Simulation summary

Cu8Au4Ge (space group Pmm2) by r²SCAN → reflectivity at 450 nm 61 %, reflectivity at 550 nm 68 %, reflectivity at 633 nm 75 %, reflectivity at 650 nm 77 %
Bi₂MnInO₆ (space group P1, no. 1) by r²SCAN+U → stiffness coefficient c11 197 GPa, stiffness coefficient c12 71.5 GPa, stiffness coefficient c13 82.7 GPa, stiffness coefficient c22 153 GPa, stiffness coefficient c23 61.4 GPa, stiffness coefficient c33 108 GPa
Na3Li2RuO6 (space group C2/m) by r²SCAN → magnitude of e²qQ/h at the Ru site 45.8 MHz, max. NQR freq. (Ru) 12.7 MHz
Ca₃Ni₃PdO₈ (space group R3̄m, no. 166) by r²SCAN+U → average spin moment m_s per Ni site including the moments it induces 2 Bohr magnetons
CuCoMn₄S₈ (space group F4̄3m, no. 216) by r²SCAN → mean atomic volume 17.3 Å³/atom
SrB₂Cl₈ (space group C2/c, no. 15) by r²SCAN+rVV10 → NN B–Cl separation 1.79 Å, NN Sr–Cl separation 2.93 Å
Rb₄Al₂S₅ (space group Pna2₁, no. 33) by r²SCAN+rVV10 shifted to the HSE06 gap → zero-frequency electronic refractive index 1.89, high-frequency relative permittivity 3.59, optical constant n at 589 nm 1.94, Δn(λ → ∞) 0.025, optical birefringence at 589 nm 0.029, Abbe value 25
Li₂AgUCl₈ (space group P1̄, no. 2) by r²SCAN+U → electron m* at 18° relative to the a–b plane normal 7.8 m0, effective electron mass at 8° to the [11̄0] direction 33 m0
Ti3NbIn2N2 (space group P3m1) by r²SCAN → plasma frequency ω_p 3.28 eV, root mean square (RMS) electron velocity on the Fermi surface 3.42 ×10⁵ m/s, product of resistivity and mean free path 17.6 ×10⁻¹⁶ Ω m², minimum unscreened plasma frequency 2.02 eV, maximum plasma energy ħω_p 3.76 eV, ρλ product along the best axis 13.5 ×10⁻¹⁶ Ω m²
KLi₂BiCl₆ (space group R3̄, no. 148) by r²SCAN+rVV10 → E above hull 33 meV atom⁻¹, atomisation energy per atom 3.26 eV atom⁻¹, ρ 2.84 g/cm³, spin-orbit-corrected formation energy per atom -1.753 eV atom⁻¹
Sc₄CoRu₂Sn (space group R3̄m, no. 166) by r²SCAN → ⟨V_Bader⟩(Sc) 10.7 Å³, ⟨V_Bader⟩(Co) 19.3 Å³, ⟨V_Bader⟩(Ru) 26.0 Å³, ⟨V_Bader⟩(Sn) 26.5 Å³
Na₆Mo₁₀O₃₃ (space group P1̄, no. 2) by r²SCAN → theoretical VBM–CBM gap 3.35 eV